Simulation summary

| Compound | Space group | System | Theory | Remark | Result |
|---|---|---|---|---|---|
| LiP | P21/c | - | HSEsol | - | computed band gap 1.4 eV |
| BaRhPdSb2 | P4/nmm | (100)-oriented surface, 9.4 Å film | r²SCAN | - | work function 3.8 eV |
| GaAl4As2Sb3 | I-4m2 | - | HISS | - | computed smallest direct gap 1.842 eV; hole mass (harmonic mean over directions) 0.224 m_e |
| In4GaAl3N8 | Cm | neutral Al vacancy (site 2 of 3), 32-atom cell | LDA | doubtful: the cell, or its vacuum, may be too small for this result | net spin moment of the cell 1 μB; largest spin moment on one atom 0.730 μB |
| BiAsSe3 | R3m | ultrathin sheet, 2 layers | HISS | - | computed smallest direct gap 1.142 eV |
| Ge4SSe3 | Pm | - | r2SCAN+rVV10 | - | lattice constant a 9.015 Å; lattice constant b 3.756 Å; lattice constant c 11.76 Å |
| CrAl3 | - | (0001) film, about 9 Å thick | HSE12s | - | net moment 0.9 μB/atom |
| CaMgV4O10 | Amm2 | - | Hartree-Fock | - | net moment 0.2 μB/atom |
| Sc2SbTe | P4/mmm | (110) surface, 14.5 Å film | PBEsol | - | work function 3.7 eV |
| Rb2WBr6 | Fm-3m | (111)-oriented surface, 6.0 Å film | PET-MAD-S 1.6 (machine-learned potential) | - | surface energy 0.1 J/m2 |
| Hf2CSb | P63/mmc | (11-20)-oriented surface, 6.8 Å film | r2SCAN+SOC | doubtful: it includes the strain energy of another functional's geometry | surface energy 1.8 J/m2 |
| La3IrPt2 | C2/m | - | r²SCAN | - | density of states within about 0.4 eV of the Fermi level 0.574 states/eV per atom |